Computed values

CH3CH2I* → C2H5* + I* on Ru(0001) precovered with 0.6 cymene nm⁻², 1.59 nm² cell, cymene: p-cymene; RPBE//rev-vdW-DF2 (remark: the clean surface's cell may differ in width); energy of the transition state less that on the clean surface, both relative to the gas: 0.60 eV